Calculated properties

PW91 predicts that a neutral cobalt interstitial in cubic CoNi3Si8 (Pm-3m) (24-atom cell, from the pure elements) has an E_f of 0.17 eV. WC gives the neutral fluorine vacancy in alpha-gallium fluoride (32-atom cell, F-rich) (remark: doubtful: it includes the strain energy of another functional's geometry) an E_f of 5.35 eV. PBE gives the neutral indium vacancy in orthorhombic InGaPAs (C222) (under -2.4% of biaxial strain in the (110) plane (on the ordered crystal's own axes), 32-atom cell, from the pure elements) an E_f of 3.02 eV. PET-OMat-S (machine-learned potential) predicts that a neutral Li interstitial in GaAl5Sb6 (P3m1) (36-atom cell, from the pure elements) has an E_f of -0.21 eV.